First-principles data

W3Se5S, two-dimensional (2D) nanosheet
functional: HSE06
calculated band gap: 2.06 eV

TaWSe2Te2 in P3m1, trigonal, I at the Te position (next to 3 W), 25% I doping
functional: rev-vdW-DF2
lattice constant a: 3.490 Å
lattice constant c: 13.57 Å
mean distance from the doped site to its 3 nearest neighbours: 2.852 Å
change in volume per atom: -0.065 %

In2GaP2As in Imm2, (010) surface, 12.2 Å film
functional: LDA
mean distance to the nearest neighbour: 2.417 Å
distance between the film's outermost nuclei: 10.42 Å
shortest distance between two atoms: 2.341 Å

CdBe4S3Se2 in Cm, neutral Be vacancy (site 2 of 4), 30-atom cell
functional: PBEsol
remark: doubtful: the moment doesn't fit the electron count, so bands are partly filled on this k-mesh
net spin moment of the cell: 0.638 μB
largest spin moment on one atom: 0.093 μB

ZrTiC (11-20) in R3m, rhombohedral, thickness t = 6.4 Å
functional: PBEsol
density of states within about 0.2 eV of the Fermi level: 1.020 states/eV per atom

ordered Mg0.5Zn0.5O in C2/m, monoclinic
functional: RPBE
remark: doubtful: it includes the strain energy of another functional's geometry
energy of formation: -1.96 eV/atom

La2ScInO6 in P21/c, (010) surface, 11.7 Å film
functional: WC
ionization energy: 5.60 eV

ordered In0.25Ga0.75Sb in P-43m, cubic, neutral Sb antisite on the Ga site, supercell of 32 atoms
functional: PBEsol
calculated gap between filled and empty levels: 0.000 eV

2H-SiC in P63mc
functional: PBEsol
bulk modulus: 222 GPa
lab value: SiC (β (cubic), F-43m): bulk modulus = 224 GPa

rutile-type ZrO2 (001), thickness t = 8.1 Å
functional: r²SCAN
ionization energy: 5.38 eV

ordered BiSbS1.5Te1.5 in C2/m, monoclinic, two-dimensional (2D) nanosheet, thickness 1 layer
functional: HSE06@PBE
ionization energy: 5.67 eV

Ba2H6CoO6 in P21/c, monoclinic, neutral H-site vacancy (site 3 of 3), supercell of 30 atoms
functional: PBE
net spin moment of the cell: 7 μB
largest spin moment on one atom: 2.570 μB